{"compound": "near-interface O vacancy complexed with 2 H atoms at Al₂O₃/GaN(0001)", "system": "a-Al₂O₃/GaN(0001) Ga-face, interface 1, 2.7 Å into the a-Al₂O₃", "method": "r²SCAN", "remark": "one site in one model; a nearby site is lower; a lower state of another sort isn't counted; not checked against measurements", "E_b relative to 2 free H atoms (positive if bound), at fixed charge q = 0 [eV]": 5.73}